The reaction O-H* + MoCl5 → O-MoCl4* + HCl at a full inhibitor layer of butanoic acid (bound by nPrCOOH + OH* → C4H7O2* + H2O; 3.4 per nm²) on amorphous SiO2 with 4.1 OH per nm² (1.45 nm² cell, gas at 10 Pa) was studied in transition-state theory on rev-vdW-DF2//r2SCAN+rVV10 (remark: not checked against measurements; an unconfirmed saddle; one patch of a glass that a learned potential made; the separated products may be too high; the slab has a lower form; with estimated vibrations), where its log10 of the net rate per site in s⁻¹, ignoring competing reactions (250 °C) equals -17.2, its log10 of the net rate per site in s⁻¹, ignoring competing reactions (400 °C) equals -13.5 and its log10 of the net rate per site in s⁻¹, ignoring competing reactions (550 °C) equals -11.1. Zn-site Ti (Ti_Zn) in ZnInGaO4 (IGZO) [R3m, #160] (ordered structure, charge state +2, phonon-carrier scattering neglected, directionally averaged) was studied in PBEsol (partly with r2SCAN force constants) + T-matrix and Boltzmann transport (remark: the same calculation in r2SCAN missed its lab check on dopants that give free carriers; the defect's scattering is probably a little low; the real, disordered material conducts heat much less well), where its threshold defect concentration (lowering the lattice thermal conductivity at 300 K by 10%) equals 7.2e+19 cm⁻³.